{"compound": "monoclinic Cs4HCl2Br", "space_group": "P2/m", "system": "neutral Cl-site vacancy (VCl) (site 2 of 2), supercell of 32 atoms", "method": "sX-LDA", "theoretical widest gap near the Fermi level [eV]": 2.503, "theoretical gap between filled and empty levels [eV]": 0.587, "net spin moment of the cell [μB]": 1, "largest spin moment on one atom [μB]": 0.008}